Simulation summary

DFT-HSE06 run on AlN (aluminum nitride), ruthenium-for-aluminum substitution, in its lowest form at each charge (remark: the spin is unsure; not checked against measurements) finished: transition level above valence band (0/-1) = 3.48 eV, pressure coefficient of the transition level's height above the valence band (0/-1) = 13 meV/GPa, pressure coefficient of the transition level's depth below the conduction band (0/-1) = 30 meV/GPa